Co4AgNi in P-6m2 by MS-B86bl -> E<sub>f</sub> 0.15 eV per atom
LaO2 in I41/amd by PBEsol (remark: doubtful: a missing or small moment may come from starting with too little spin, or none) -> E<sub>f</sub> -2.53 eV per atom
NiTaTi<sub>2</sub> in No. 40 by r2SCAN -> E<sub>f</sub> -0.16 eV per atom
VPbS<sub>3</sub> in No. 36 by r2SCAN (remark: doubtful: it includes the strain energy of another functional's geometry) -> E<sub>f</sub> -0.79 eV per atom
Fe<sub>2</sub>RuOsP<sub>4</sub> in No. 6 by PBEsol -> E<sub>f</sub> -0.62 eV per atom
CoTi<sub>6</sub>S<sub>2</sub> in No. 189 by PET-OMat-S (machine-learned potential) -> E<sub>f</sub> -0.78 eV per atom
Ir2Co8NiPt in C2 by PBEsol -> E<sub>f</sub> 0.03 eV per atom
BiSnPdSb in No. 6 by PBEsol -> E<sub>f</sub> 0.05 eV per atom
LaSiBi2 in P4/mmm by PET-OMat-S (machine-learned potential) -> E<sub>f</sub> -0.28 eV per atom
C50H48N6O2 in P-1 by mBEEF (remark: doubtful: it includes the strain energy of another functional's geometry) -> E<sub>f</sub> -0.06 eV per atom
Al<sub>2</sub>Hf<sub>2</sub>C<sub>3</sub> in No. 12 by WC (remark: doubtful: it includes the strain energy of another functional's geometry) -> E<sub>f</sub> -0.43 eV per atom
UCo6Ge6 in P6/mmm by PBEsol -> E<sub>f</sub> -0.28 eV per atom
Nb2V2C3N in R-3m by optB88-vdW (remark: doubtful: it includes the strain energy of another functional's geometry) -> E<sub>f</sub> -0.71 eV per atom
Sn<sub>4</sub>Ag<sub>3</sub>Ni<sub>5</sub>Zr<sub>4</sub> in No. 215 by HSE06 (remark: doubtful: it includes the strain energy of another functional's geometry) -> E<sub>f</sub> -0.37 eV per atom
Sn<sub>2</sub>NbZr<sub>2</sub>Se<sub>10</sub> in No. 156 by rev-vdW-DF2 -> E<sub>f</sub> -0.82 eV per atom
Rh<sub>6</sub>CrY in No. 123 by LDA -> E<sub>f</sub> -0.28 eV per atom
V<sub>2</sub>NiCoP<sub>4</sub> in No. 164 by PBEsol -> E<sub>f</sub> -0.74 eV per atom
C<sub>3</sub>Se<sub>8</sub> in No. 2 by LDA (remark: doubtful: it includes the strain energy of another functional's geometry) -> E<sub>f</sub> 0.48 eV per atom
Al<sub>4</sub>RuCo<sub>5</sub>WTi in No. 47 by PBEsol -> E<sub>f</sub> -0.46 eV per atom
MnCrHf<sub>2</sub> in No. 225 by RPA@PBEsol (remark: doubtful: it includes the strain energy of another functional's geometry) -> E<sub>f</sub> -0.02 eV per atom
Au<sub>5</sub>Mg in No. 189 by SCAN (remark: doubtful: it includes the strain energy of another functional's geometry) -> E<sub>f</sub> -0.31 eV per atom
Mg<sub>3</sub>Au<sub>4</sub>Cr in No. 139 by r2SCAN (remark: not the ground state) -> E<sub>f</sub> -0.47 eV per atom
Cd2Pb2SSe2Te in Amm2 by optB86b-vdW (remark: doubtful: it includes the strain energy of another functional's geometry) -> E<sub>f</sub> -0.39 eV per atom
Ag<sub>4</sub>PdCa<sub>5</sub> in No. 123 by rev-vdW-DF2 (remark: doubtful: it includes the strain energy of another functional's geometry) -> E<sub>f</sub> -0.42 eV per atom
TaMo6 in Fmmm by r2SCAN+SOC (remark: doubtful: it includes the strain energy of another functional's geometry) -> E<sub>f</sub> -0.05 eV per atom
Cd<sub>5</sub>Mg<sub>2</sub>STe<sub>6</sub> in No. 8 by PET-MAD-S 1.6 (machine-learned potential) -> E<sub>f</sub> -0.76 eV per atom
Co<sub>3</sub>Ti<sub>2</sub>Si in No. 194 by MACE-MPA-0 (machine-learned potential) -> E<sub>f</sub> -0.61 eV per atom
ZrW2Se4Te2 in P3m1 by LDA (remark: doubtful: it includes the strain energy of another functional's geometry) -> E<sub>f</sub> -0.56 eV per atom
CO<sub>2</sub> in No. 136, starting from the P41212 structure by r2SCAN+D3(BJ) -> E<sub>f</sub> -1.40 eV per atom
ReK<sub>2</sub>F<sub>6</sub> in No. 164 by PBEsol -> E<sub>f</sub> -2.47 eV per atom
RhCo6Al in P-6m2 by vdW-DF2 -> E<sub>f</sub> -0.09 eV per atom
Au<sub>4</sub>RhSc<sub>5</sub> in No. 123 by r2SCAN -> E<sub>f</sub> -0.91 eV per atom